According to transition-state theory on rev-vdW-DF2//r²SCAN+rVV10, the reaction O-Ni(dmap)* + H2O → O-Ni(OH)* + Hdmap (co-reactant's ligand exchange; following O-H* + Ni(dmap)2 → O-Ni(dmap)* + Hdmap; the grafted Ni is bonded to one O of the surface; dmap = 1-dimethylamino-2-propoxo) on SiO$_{2}$(101) surface (α-cristobalite) bearing 4.9 OH/nm² as single silanols (1.63 nm² cell) (remark: r2SCAN+rVV10 missed its lab check on barriers; a higher saddle may lie on the way; its electronic state is in doubt; the products lie above the transition state; the reference surface isn't in its lowest form; the reference surface relaxed to a lower form) has a log₁₀ of the rate of crossing the barrier from the gas, per free site, in s⁻¹, at p = 1 Torr and T = 100 °C of 2.5, a log₁₀ of the rate of crossing the barrier from the gas, per free site, in s⁻¹, at p = 1 Torr and T = 200 °C of 2.3, a log₁₀ of the rate of crossing the barrier from the gas, per free site, in s⁻¹, at p = 1 Torr and T = 300 °C of 2.2 and a log₁₀ of the rate of crossing the barrier from the gas, per free site, in s⁻¹, at p = 1 Torr and T = 400 °C of 2.2. According to harmonic transition-state theory on RPBE//rev-vdW-DF2, the reaction (Cp)* → cyclo[CCHCHCHCH]* + H* on Mo/Si-terminated tetragonal MoSi2(110) has a log10 of the rate constant of the forward reaction in s⁻¹ at 200 °C of 5.9, a log10 of the rate constant of the forward reaction in s⁻¹ at 300 °C of 7.4, a log10 of the rate constant of the forward reaction in s⁻¹ at 400 °C of 8.4 and a log₁₀(k_−1/s⁻¹), reverse step, per site with θ = 1 for each reacting adsorbate, T = 300 °C of 6.1. At the r²SCAN level, an O atom (bonded to 4 In; 3.56 Å from the defect) at an O vacancy holding one H (charge -1; as H on metal; the missing O was bonded to 1 In and 2 Ga; nearest metals Ga at 1.9 Å, Ga at 2.0 Å, In at 2.3 Å, In at 3.0 Å and Zn at 3.5 Å) in a-In–Ga–Zn–O with cation ratio In:Ga:Zn = 2:1:1 (remark: such values missed their lab check; a learned potential made the glass; it may ionize in a larger cell; metals trap two of the electrons, and in HSE06 such forms are almost never as stable as charge +1) shows a C_Q (e²qQ/h) of ¹⁷O of 1.37 MHz and an electric field gradient asymmetry parameter of 0.77. According to r²SCAN+rVV10//rev-vdW-DF2, the reaction Ru(Me-amd)2(CO)2* → Ru(CH3NC(CH3)NCH2)(Me-amd)(CO)2* + H* on Ru/Si-terminated CsCl-type RuSi(110) (Me-amd: N,N'-dimethylacetamidinate) (remark: this method puts whole depositions too far uphill) has a ΔE$_{rxn}$ (species adsorbed separately) of -1.49 eV. At the HSE06-D3(BJ)//r²SCAN+rVV10 level, the reaction Pd* + 2 Cl* + 2 CF3COOH(g) → Pd vacancy + Pd(CF3COO)2(g) + 2 HCl(g) at a top Pd atom (originally bonded to 4 Cl) on α-PdCl2(110) (1.55 nm² cell) (remark: r2SCAN+rVV10 missed its lab check on which materials etch) shows an energy of the overall reaction per atom removed of 5.43 eV. According to r²SCAN, an O atom (bonded to 1 In and 2 Ga; 2.93 Å from the defect) at an O vacancy holding one H (charge -1; as H on metal; the missing O was bonded to 1 In and 2 Ga; nearest metals Ga at 1.6 Å, Ga at 1.6 Å, In at 2.3 Å, In at 3.4 Å and Ga at 3.6 Å) in amorphous indium gallium oxide with an atomic In:Ga ratio of 1:1 (remark: not checked against measurements; a learned potential made the glass; metals trap two of the electrons, and in HSE06 such forms are almost never as stable as charge +1; without the cell's charged background, about 0.2 eV higher per unit of positive charge; with the core hole its sign may differ) has an O 1s binding energy shift without final-state effects, relative to the O average in the defect-free film of -0.42 eV and a defect-induced initial-state shift in the O 1s binding energy of the same atom of -0.22 eV. According to TASK on r²SCAN geometries, ZnO:Lu (P6_3mc, N_Lu = 5.9×10²⁰ cm⁻³, substitutional on 1.39% of the Zn sublattice) (periodic array of neutral dopants, at the undoped r2SCAN lattice, no spin-orbit coupling) (remark: not checked against measurements) has a Fermi energy measured from the bottom of the conduction band of 0.783 eV. According to r²SCAN, an O atom (bonded to 1 In and 2 Ga; 1.70 Å from the defect) at interstitial H (charge -1; as a hydroxyl; nearest metals Ga at 2.4 Å, In at 2.6 Å, Ga at 2.6 Å, Ga at 2.9 Å and In at 3.2 Å) in amorphous indium gallium oxide with an atomic In:Ga ratio of 1:5 (remark: not checked against measurements; a learned potential made the glass; metals trap two of the electrons, and in HSE06 such forms are almost never as stable as charge +1; includes a lasting rearrangement of the glass; without the cell's charged background, about 0.2 eV higher per unit of positive charge; with the core hole its sign may differ) has an O 1s binding energy shift without final-state effects, relative to the O average in the defect-free film of 0.10 eV and a defect-induced initial-state shift in the O 1s binding energy of the same atom of 0.31 eV. According to HISS, hafnium-site nickel (Ni$_\text{Hf}$) in hafnon (HfSiO$_{4}$) (net spin 2 μB at charge -2 and 1 μB at charge -3) has a total mass-weighted distortion ΔQ (-2/-3) of 2.95 amu^½ Å and a largest shift in atomic position between the relaxed -2 and -3 charge states of 0.32 angstrom. At the HSE06 ΔSCF on r²SCAN geometries level, a Ga atom (with a share of the trapped electrons; neighbours O at 1.86, 1.90, 1.91 and 2.10 Å; nearest metal In at 2.74 Å; 1.76 Å from the defect) at an O vacancy (charge 0; the missing O was bonded to 1 In and 2 Ga; nearest metals Ga at 1.8 Å, In at 1.8 Å, Ga at 2.8 Å, Ga at 3.3 Å and Zn at 3.3 Å) in a-In–Ga–Zn–O with cation ratio In:Ga:Zn = 1:3:2 (remark: not checked against measurements; a learned potential made the glass) shows a Ga 2p chemical shift in binding energy, referenced to the average of all Ga sites in the defect-free film of -0.65 eV. At the PBEsol on r²SCAN geometries level, dissolved Cd in Ir (space group Fm-3m) (remark: the same calculation in r2SCAN missed its lab check on differences between solutes) shows an activation energy for vacancy-mediated diffusion at equilibrium, referenced to the most stable site of 4.30 eV. At the r²SCAN+rVV10 level, the band of the antisymmetric Hf-O stretch of OH bonded to two Hf (mixed with the antisymmetric Hf-N stretch of NH bonded to three Hf; one mode per cell) at the reacting site after the step N-H* + HfCl4 → N-HfCl3* + HCl on aminated monoclinic HfO$_{2}$(001) with 3.8 bridging NH$_{2}$ and 3.8 bridging OH per nm² (1.1 nm² cell) (remark: such values missed their lab check in r2SCAN+rVV10; the product may have lower forms; less sure, as it couples to atoms that were held) shows a harm. freq. of 607 1/cm. At the RPBE//rev-vdW-DF2 level, the reaction Rh(Me-amd)(CO)2* → Rh(Me-amd)(CO)* + CO* on Rh(111) precovered with 5.7 NH per nm² (1.57 nm² cell, Me-amd: N,N'-dimethylacetamidinate) shows a barrier height from the adsorbed reactant to the transition state of 0.31 eV, an E$_{TS}$ relative to the gas-phase reactant of 0.04 eV and a transition-state energy relative to that on the clean surface, both referenced to the gas phase of 0.62 eV. At the one-shot HSE06 on r²SCAN+rVV10 orbitals and geometries level, a suspended 6-cation-layer-thick TiO$_{2}$ membrane cut parallel to the (101) plane of anatase (I41/amd) (2×1 cell, bare, doped with 1 Sr for Ti and 1 O vacancy per 39 Å² cell, dopants in the middle layers) (remark: not checked against measurements) shows a solution energy (taking up rock-salt SrO and giving off rutile TiO2) of 1.474 eV per Sr. According to PBEsol + non-self-consistent spin-orbit coupling on rescaled r²SCAN geometries, a free-standing 0.63 nm diameter [100] nanowire of Ru2Al3 (space group I4/mmm) (7 atoms per repeat, as Al4Ru3) (remark: its moments gain little, and may vanish with more k-points; run without spin, though it may be magnetic) has a density of states at the Fermi level of 1.15 states/(eV atom). At the DD-PBE0 on HSE06 geometries level, B on Ga's site next to Mn on Ga's site in wurtzite GaN (space group P63mc) (charge 0, spin 2, about C1 symmetry, nucleus: Ga with 4 N at 1.92 to 1.95 Å, 3.2 Å from the atom with the most spin) (remark: the isotropic part lacks core polarization) shows an isotropic hf interaction constant a of ⁶⁹Ga of 13.2 MHz and a b(⁶⁹Ga) (axial hf term, A∥ = a + 2b) of 0.94 MHz.